First-principles data

Q: What does r2SCAN meta-GGA give for a neutral francium interstitial (Fr_{i}) in FrK2NbO4 (I-42m, tetragonal) (32-atom cell)?
A: The maximum change in position of a host atom is 1.043 Å.

Task: estimate the r2SCAN meta-GGA result for a neutral sulfur interstitial (S_{i}) in Sc6S5 (C2/m, monoclinic) (33-atom cell).
Answer: maximum change in position of a host atom 0.023 Å

Task: estimate the r2SCAN meta-GGA result for a neutral magnesium interstitial (Mg_{i}) in Mg6NiO8 (Fm-3m, cubic) (30-atom cell).
Answer: maximum change in position of a host atom 0.248 Å

Q: What does r2SCAN meta-GGA give for a neutral aluminum interstitial (Al_{i}) in Al4As3Sb (P3m1, trigonal) (64-atom cell)?
A: The maximum change in position of a host atom is 0.294 Å.

Q: What does r2SCAN meta-GGA give for a neutral missing oxygen atom (V_{O}) (next to 1 Fe) in Sr4RuFeO8 (Cmmm, orthorhombic) (28-atom cell)?
A: The maximum change in position of a host atom is 0.239 Å.

Task: estimate the r2SCAN meta-GGA result for a neutral Xe interstitial in La8Si5As (I-4) (28-atom cell).
Answer: maximum change in position of a host atom 3.297 Å

Task: estimate the r2SCAN meta-GGA result for a neutral B interstitial in RuRh2Al3 (P4/mmm) (24-atom cell).
Answer: maximum change in position of a host atom 0.488 Å

Task: estimate the r2SCAN meta-GGA result for a neutral H interstitial in MgPd14In (P4/mmm) (32-atom cell).
Answer: maximum change in position of a host atom 0.023 Å